Calculated properties

Calculations on a nanosheet of orthorhombic SnGeSe₂ (space group Pmc2₁) (3L) with HSE06@PBE (remark: doubtful) yield an ionization energy of 5.03 eV. With HSE06@PBE, we obtain for a thin (101̄0)-oriented layer of aluminum arsenide (AlAs) (thickness of about 14 Å, with substitution of the outermost As by N) a computed smallest direct gap of 1.705 eV.